According to DFT-PBEsol, TaTiSi (space group P3m1, #156) has a ΔE_f of -0.12 eV atom⁻¹. At the B3LYP level, zinc-blende BeSe (space group F-43m) (+2.4% uniaxial strain along [110]) shows a theoretical smallest valence-to-conduction band gap at the same k-point of 5.830 eV. Experiment gives unstrained BeSe (zincblende, F-43m) a smallest direct gap of 5.5 eV (direct gap at zone centre). At the DFT-PBEsol level, cubic perovskite CsCaBr3 (space group Pm-3m, #221) shows an effective mass of electrons of 0.33 mₑ. At the DFT-PBE level, BeMgZnTe3 (space group P3m1, #156) shows a cell volume per atom of 28.7 A^3/atom. At the DFT-PBEsol level, CsCl-type KI shows a theoretical E_g of 3.28 eV. Measurements on KI (Fm-3m) find a band gap of 6.3 eV (direct). At the DFT-PBEsol level, VRuSi (space group F-43m) shows a bulk modulus B of 199 GPa. According to GFN1-xTB (tight binding), SiSn (space group P-6m2, #187) (-0.8% biaxial strain in the (0001) plane) has an E(ε) − E(0) of 1.022 meV/atom and an avg. in-plane stress (+ = tension) of -0.752 GPa. According to GLLB-SC, K3Sb (space group P6_3/mmc, #194) has an effective mass of electrons of 0.25 mₑ. At the PET-MAD-S 1.6 (machine-learned potential) level, WMo2 (space group I4/mmm) (remark: without LO-TO splitting) shows a highest optical phonon frequency at Γ of 240 1/cm. At the GFN1-xTB (tight binding) level, SnGeSi4 (space group I-4m2, #119) (+4.5% biaxial strain in the (001) plane) shows an E(ε) − E(0) of 27.33 meV/atom and an avg. in-plane stress (+ = tension) of 3.901 GPa. At the DFT-PBE level, Li4HCl3 (space group Pm-3m, #221) shows an effective mass of electrons of 0.54 mₑ. At the PET-OMAD-S (machine-learned potential) level, RhO2 (space group P42/mnm) shows a single-crystal elastic constant C11 of 258.1 GPa, a single-crystal elastic constant C12 of 272.3 GPa, a single-crystal elastic constant C13 of 186.7 GPa, a single-crystal elastic constant C33 of 535.3 GPa and a single-crystal elastic constant C44 of 118.5 GPa.